Calculated properties

[r²SCAN] johachidolite AlCaB₃O₇: D_calc = 3.45 g/cc, energy relative to the most stable decomposition products = -5 meV atom⁻¹, cohesive energy of the solid = 6.63 eV per atom; vs experiment: density 3.44 g/cm³ (johachidolite, calculated from X-ray cell)